First-principles data

SOGGA gives ordered BaVNiAs0.5P1.5 (C2) (remark: doubtful: it includes the strain energy of another functional's geometry) an enthalpy of mixing ΔH_mix from the I-4m2 end members BaVNiP2 and BaVNiAs2 of 1.630 meV/atom.